Computed values

## Ga₈MgPd₆, (10-11) thin film, about 12 Å thick (on the ordered crystal's own axes)
mBEEF results
workfunction: 4.59 eV

## As₆Bi₂Sn₃ in Cm, no. 8, vanadium at the Sn position (site 3 of 3), 1 in 9
DFT (PBEsol) results
substitutional energy: 1.00 eV

## Ga₃La₂Pt₄Zn in P-4m2, no. 115
r2SCAN meta-GGA results
density of states within about 0.4 eV of the Fermi energy: 0.623 states/eV per atom

## BCr₂, (010) thin film, about 7 Å thick
r2SCAN meta-GGA results
workfunction: 3.94 eV

## As₂Ni₂U(100) in P4/nmm, no. 129, 6.2 Å film
r2SCAN meta-GGA results
magnetic moment per atom: 0.55 Bohr magnetons per atom

## I₃Tl(010) in Pnma, no. 62, 15.5 Å film
HSE06 hybrid DFT results
surface energy per unit area: 0.03 J/m^2

## AlP₃Si(100) in Pnma, no. 62, 8.8 Å film
SCAN results
remark: doubtful: it includes the strain energy of another functional's geometry
surface energy per unit area: 0.81 J/m^2

## Ag₄As₄Rb₈S₁₅Se in P1, no. 1
r2SCAN meta-GGA results
theoretical max. energy gap near E_F: 1.783 eV
theoretical E_LUMO − E_HOMO: 1.783 eV

## Ag₆Al₅ in Cm, no. 8, neutral missing Al atom (next to 4 Ag and 8 Al), 33-atom cell
r2SCAN meta-GGA results
density of states within about 0.4 eV of the Fermi energy: 0.292 states/eV per atom

## AgAu₂(001) in I4/mmm, no. 139, 12.3 Å film
r²SCAN+SOC results
workfunction: 5.00 eV

## MnRuVZn in F-43m, no. 216
DFT (PBEsol) results
remark: doubtful
magnetic moment per atom: 0.47 Bohr magnetons per atom

## zinc-blende CdSe, Sc at the Cd position, 1 in 16
r2SCAN meta-GGA results
cell parameter a: 6.154 angstrom
change in average atomic volume: 1.026 %

## Hf2Nb2Ti3C7 in R-3m
WC results
remark: doubtful: it includes the strain energy of another functional's geometry
ΔH_f: -0.91 eV atom⁻¹

## GeNi₆Zn₂, (10-10) thin film, about 12 Å thick (on the ordered crystal's own axes)
HSE06 hybrid DFT results
workfunction: 4.59 eV

## Pb₃S₃Se₂Sn₂(110) in I4mm, no. 107, 5.9 Å film
r2SCAN meta-GGA results
theoretical smallest direct gap: 1.761 eV

## Ta2Se in P4/nmm
vdW-DF-cx results
density of states within about 0.4 eV of the Fermi energy: 0.573 states/eV per atom

## Ni₇Pd in Fm-3m, no. 225, Cd at the Pd position, 1 in 4
DFT (PBEsol) results
remark: doubtful
net magnetic moment of the simulation cell (spin only): 17.12 μB

## AlBaGaS₃Se in Aem2, no. 39
r2SCAN meta-GGA results
ΔH_f: -1.52 eV atom⁻¹

## TaMo2C, (11-20) film, about 8 Å thick (on the ordered crystal's own axes)
HSE06 hybrid DFT results
density of states within about 0.2 eV of the Fermi energy: 0.564 states/eV per atom

## Hf4CoBi2 in I4/mcm, (101) surface, 11.5 Å film
HSE06 hybrid DFT results
density of states within about 0.2 eV of the Fermi energy: 0.531 states/eV per atom

## SrNiCu2 in R3m, (11-20) surface, 4.1 Å film
DFT (PBEsol) results
workfunction: 3.82 eV

## LaMg₃(0001) in P6₃/mmc, no. 194, 10.5 Å film
HSE06 hybrid DFT results
workfunction: 3.32 eV

## Al₂AsP(11-20) in R-3m, no. 166, 9.0 Å film
HSE06 hybrid DFT results
remark: doubtful: it includes the strain energy of another functional's geometry
surface energy per unit area: 0.70 J/m^2

## K2H2FeOF5 in C2/c, Cs substituting for K, 1 in 8
r²SCAN+rVV10 results
net magnetic moment of the simulation cell (spin only): 20 μB
maximum site-projected spin moment: 4.140 μB